With r2SCAN, we obtain for Gd2AuAs2 (P63/mmc) a volume of 23.3 Å³/atom.
With r2SCAN linear response, we obtain for LiMnSb (P4/nmm) (transition: Néel) a θ_CW (linear response) of -2517 K.